Calculated properties

Crystal & Symmetry & System & Method & Result \\
\hline
ordered Mg$_{0.2}$Zn$_{0.8}$S & R3m & - & PET-OMat-S (machine-learned potential) & lowest optical phonon frequency at Γ (imaginary shown as negative) 45.37 1/cm \\
Ca$_2$RhO$_4$ & Cmce & - & MACE-MPA-0 (machine-learned potential) & lowest optical phonon frequency at Γ (imaginary shown as negative) -111.9 1/cm \\
SrCaPCl & P4/mmm & - & WC & lowest optical phonon frequency at Γ (imaginary shown as negative) 92.68 1/cm \\
PtCuGa2 & P4/mmm & - & PBEsol & lowest optical phonon frequency at Γ (imaginary shown as negative) 72.27 1/cm \\
RbLaZr$_2$O$_6$ & Amm2 & - & MACE-MPA-0 (machine-learned potential) & lowest optical phonon frequency at Γ (imaginary shown as negative) -36.26 1/cm \\
ordered W$_{0.5}$Mo$_{0.5}$S$_{1.5}$Se$_{0.5}$ & P3m1 & under 2 GPa & PBE+D3(BJ) & lowest optical phonon frequency at Γ (imaginary shown as negative) 37.14 1/cm; average ε$_∞$ 13.16; long-wavelength index of refraction (isotropic average) 3.627 \\
KPbAs & P4$_2$/mmc & - & PBEsol & lowest optical phonon frequency at Γ (imaginary shown as negative) -118.1 1/cm \\
SnSiC2 & R3m & on the lattice of PbSiC2 & PBEsol & lowest optical phonon frequency at Γ (imaginary shown as negative) 169.6 1/cm \\